First-principles data

DD-r²SCAN predicts that a Zr-on-Si substitution neighboring a Zr-on-Si substitution in alpha-quartz SiO₂ (total magnetic moment 1 μB for q = +1 and 0 μB for q = 0) (remark: it has rearranged away from the named sites; the pair isn't bound at some charges; one vibration describes it poorly; such values missed their lab check) has a S (q = +1, from the q = 0 geometry) of 96, a ħΩ (charge +1, +1/0 configuration coordinate) of 21 meV, a S (q = 0, from the q = +1 geometry) of 100, a ħΩ (charge 0, +1/0 configuration coordinate) of 21 meV and a 0 K emission peak width (FWHM) for capture of a CBM electron by the +1 charge state of 0.58 eV.
HISS gives a S-on-O substitution neighboring H in an interstitial position in monoclinic Ga₂O₃ (3-fold Ga-coordinated O site, mean distance 1.91 Å, total magnetic moment 0 μB for q = +3 and 1 μB for q = +2) (remark: a lower electronic state was found; one charge is never the lowest (negative U); the pair isn't bound at some charges; one vibration describes it poorly; from an extrapolated curve; such values missed their lab check) a S (q = +2, from the q = +3 geometry) of 73.